formula  space group  system  method  atomic volume [Å³ per atom]
SnInAg2Sb2  R3m, no. 160  -0.75% uniaxial strain along [0001]  PET-OMat-S (machine-learned potential)  26.4